trigonal GeS$_{3}$Sn (P$\bar{3}$1m); r2SCAN+rVV10; density of states within about 0.2 eV of the Fermi level 0.427 states/eV per atom
rhombohedral Cu$_{3}$Mo$_{3}$Pt$_{2}$ (R32); MS1; density of states within about 0.2 eV of the Fermi level 0.516 states/eV per atom
trigonal NbSSe$_{5}$Ti$_{2}$ (P3m1), biaxially strained by +3% in the (0001) plane; MS-PBEl; density of states within about 0.2 eV of the Fermi level 0.441 states/eV per atom
trigonal Au$_{7}$Mn$_{2}$ (P$\bar{3}$1m); LDA (VWN) (remark: not the ground state); density of states within about 0.2 eV of the Fermi level 0.487 states/eV per atom; spin polarisation near the Fermi level -38.60 %; largest spin moment on one atom 3.908 μB
WRu2Co (R-3m); PBEsol; density of states within about 0.2 eV of the Fermi level 1.163 states/eV per atom; mean Fermi velocity 3.775 10⁵ m/s; spin polarisation near the Fermi level -26.57 %; largest spin moment on one atom 1.681 μB
V (Im-3m), +2.25% uniaxial strain along [111]; r2SCAN; density of states within about 0.2 eV of the Fermi level 1.706 states/eV per atom; mean Fermi velocity 4.045 10⁵ m/s; energy relative to the unstrained cell 1.144 meV/atom; uniaxial stress, positive in tension 1.504 GPa
tetragonal Cu$_{3}$Ti$_{2}$ (P4/nmm); r2SCAN; density of states within about 0.2 eV of the Fermi level 0.341 states/eV per atom; spin polarisation near the Fermi level -1.64 %; largest spin moment on one atom 0.361 μB
Zr6SnBi2 (P-62m); PBEsol; density of states within about 0.2 eV of the Fermi level 0.446 states/eV per atom; shear modulus (Hill average) 43.71 GPa; Young's modulus (Hill average) 116.0 GPa; elastic constant C11 174.3 GPa; elastic constant C12 97.64 GPa; elastic constant C13 79.41 GPa
AlIn2N2P (P3m1); r2SCAN; density of states within about 0.2 eV of the Fermi level 0.091 states/eV per atom
LaYAg$_3$Zn (Cm), biaxial ε$_∥$ = -2%, (100) plane; PBEsol; density of states within about 0.2 eV of the Fermi level 0.622 states/eV per atom; energy relative to the unstrained cell 4.962 meV/atom; mean in-plane stress, positive in tension -1.838 GPa
tetragonal Ba$_{2}$N$_{4}$Sc (I4/mmm); PBEsol; density of states within about 0.2 eV of the Fermi level 0.993 states/eV per atom
monoclinic Ga$_{3}$Ni$_{2}$Y$_{2}$ (C2/m), +4.5% shear deformation between [010] and [001]; PBEsol; density of states within about 0.2 eV of the Fermi level 0.701 states/eV per atom; energy relative to the unstrained cell 8.113 meV/atom; shear stress 3.420 GPa
tetragonal CuNpOP (P4/nmm), uniaxial ε_[001] = +2.4%, ε$_{⊥}$ = 0; PBEsol+SOC; density of states within about 0.2 eV of the Fermi level 1.285 states/eV per atom; largest spin moment on one atom 2.818 μB; largest orbital moment on one atom, in size 2.393 μB
tetragonal AsTeU (P4/nmm), biaxially strained by +3% in the (001) plane; AM05; density of states within about 0.2 eV of the Fermi level 2.878 states/eV per atom; spin polarisation near the Fermi level 87.85 %; largest spin moment on one atom 2.052 μB; energy relative to the unstrained cell 14.34 meV/atom; mean in-plane stress, positive in tension 3.462 GPa [experimental value: unstrained AsTeU (UGeTe type, I4/mmm): ordered moment 1.6 μB (for U)]
WPd3Cu2 (P4/mmm); r2SCAN+SOC; density of states within about 0.2 eV of the Fermi level 0.532 states/eV per atom
trigonal Nb$_{6}$Ta$_{2}$Ti (P$\bar{3}$1m), in the unit cell of TiTa$_{2}$Mo$_{6}$; PBEsol; density of states within about 0.2 eV of the Fermi level 1.255 states/eV per atom
CaPd3Si2 (P6/mmm); rMS-RPBEl; density of states within about 0.2 eV of the Fermi level 0.472 states/eV per atom
tetragonal ordered LuIn$_{0.5}$Ga$_{0.5}$ (P4/mmm); PBEsol+SOC (remark: doubtful); density of states within about 0.2 eV of the Fermi level 0.579 states/eV per atom
Ti3GeO (Cmcm), on the lattice of Zr3GeO; PBEsol; density of states within about 0.2 eV of the Fermi level 0.889 states/eV per atom
Zn5S2Se2Te (C2/m); AM05; density of states within about 0.2 eV of the Fermi level 0.098 states/eV per atom
rhombohedral Ca$_{2}$CuRh$_{3}$ (R$\bar{3}$m); r2SCAN; density of states within about 0.2 eV of the Fermi level 0.923 states/eV per atom
monoclinic As$_{3}$Mo$_{2}$ (C2/m), +1% axial strain in the [001] direction; HSE06; density of states within about 0.2 eV of the Fermi level 0.224 states/eV per atom
cubic CrFeV$_{2}$ (Fm$\bar{3}$m), +4.5% shear deformation between [110] and [001]; BEEF-vdW; density of states within about 0.2 eV of the Fermi level 0.503 states/eV per atom; mean Fermi velocity 2.585 10⁵ m/s; energy relative to the unstrained cell 6.004 meV/atom; shear stress 3.640 GPa
GeBi2Se2Te2 (R-3m), at 2 GPa; r2SCAN; density of states within about 0.2 eV of the Fermi level 0.415 states/eV per atom
rhombohedral GaP$_{5}$Sc$_{2}$Y$_{2}$ (R$\bar{3}$m); HSE06; density of states within about 0.2 eV of the Fermi level 0.090 states/eV per atom
In2ZnN (Cmcm); PBEsol; density of states within about 0.2 eV of the Fermi level 0.211 states/eV per atom
tetragonal NiTa$_{7}$ (I4/mmm); LDA; density of states within about 0.2 eV of the Fermi level 0.737 states/eV per atom
cubic Pd$_{3}$Zr (Pm$\bar{3}$m), in the unit cell of YPd$_{3}$; LDA; density of states within about 0.2 eV of the Fermi level 0.451 states/eV per atom; mean Fermi velocity 2.398 10⁵ m/s
trigonal IrOSr$_{6}$ (P$\bar{3}$1m); vdW-DF3-opt2; density of states within about 0.2 eV of the Fermi level 0.666 states/eV per atom
tetragonal GeTiV (I4/mmm); PBEsol; density of states within about 0.2 eV of the Fermi level 0.577 states/eV per atom
orthorhombic ordered Hf$_{1.5}$Ti$_{0.5}$CrSi$_{2}$ (Amm2), uniaxial ε_[100] = +2%, ε$_{⊥}$ = 0; r2SCAN+SOC; density of states within about 0.2 eV of the Fermi level 0.486 states/eV per atom
NbS (P4/nmm); PBEsol; density of states within about 0.2 eV of the Fermi level 0.714 states/eV per atom